{"compound": "3R-InSe", "system": "uniaxial [1-100] strain of +3%, laterally clamped", "experiment": "unstrained InSe (γ, R3m): band gap 1.29 eV", "method": "rev-vdW-DF2", "remark": "doubtful: the gap is so narrow that the bands may be crossed or inverted", "computed band gap [eV]": 0.0}